Simulation summary

We ran r²SCAN, quasi-harmonic to first order on YRh(BO3)2 (R-3, #148) and found that its r2SCAN thermal pressure coefficient at 300 K is 1.69 MPa/K, its r2SCAN lattice thermal expansion coefficient (1/a)(da/dT) at 300 K is 0.8 ppm/K, its linear thermal expansion coefficient along the b axis at 300 K (r2SCAN) is 0.8 ppm/K and its coefficient of linear thermal expansion parallel to c at 300 K from DFT with the r2SCAN functional is 8.4 ppm/K.
When Pt2TiO6 (P-31m, #162) is calculated with r²SCAN+rVV10, quasi-harmonic to first order, the r2SCAN thermal pressure coefficient at 300 K is 0.96 MPa/K and the average Grüneisen parameter at 300 K (r2SCAN) is 0.37.
We ran r²SCAN, quasi-harmonic to first order on LaNiAsO6 (P6322) and found that its r2SCAN thermal pressure coefficient at 300 K is 2.08 MPa/K, its r2SCAN lattice thermal expansion coefficient (1/a)(da/dT) at 300 K is 5.7 ppm/K, its linear thermal expansion coefficient along the b axis at 300 K (r2SCAN) is 5.7 ppm/K and its coefficient of linear thermal expansion parallel to c at 300 K from DFT with the r2SCAN functional is 1.4 ppm/K.